Crystal	System	Theory	Remark	Baseline mean ICOHP per surviving O–Ga back bond, prior to modification, surface O that goes on to bond 1 added H [eV]	Final-state average ICOHP of the unbroken back bonds to Ga of surface O atoms having 1 added H neighbours [eV]
reconstructed clean β-Ga<sub>2</sub>O<sub>3</sub>(010) surface after adsorption of 10.2 HBr molecules per nm²	1.37 nm² cell	r2SCAN+rVV10	a rebuilt layer, which a real surface needn't reach; from a provisional projection	-5.57	-5.14